Calculations on Cu7 In8 Pb1 Te16 (space group I-4, #82) with HSEsol yield a calculated E$_{gap}$ of 0.0 eV.